{"compound": "InBiSe", "space_group": "Pnma", "system": "temperature: 300", "method": "derived from AMSET without the carriers' screening of phonons (r2SCAN's bands fitted to HSE06's, with spin-orbit coupling), and from the phonons' Boltzmann equation (r2SCAN+rVV10)", "peak n-type ZT at 600 K with the lattice thermal conductivity scaled from 300 K": 0.43}
{"compound": "BaSr3Sc2Ga2O10", "space_group": "P1", "method": "a fit to the RPA's screening (on r2SCAN's bands)", "range-separation parameter μ [Å⁻¹]": 1.39}
{"compound": "SrTe₂", "space_group": "Pa3̄", "method": "hybrid DFT (HSE06)", "computed bandgap energy [eV]": 2.5}
{"compound": "wurtsalt ZrZnN₂", "system": "temperature: 300, grain: 20, mass of: N, mass: 4.0", "method": "Boltzmann equation in r2SCAN, with N's mass set to 4", "κ_l,avg (T = 300 K, grain size 20 nm, BTE/r2SCAN, mass of one species altered) [W/m-K]": 4.66}